Calculated properties

| crystal | space group | functional | D(E) averaged from about 0.4 eV below to about 0.4 eV above EF [states/eV per atom] |
|---|---|---|---|
| C1 Ge2 Si3 | Imm2, orthorhombic | GFN1-xTB (tight binding) | 0.073 |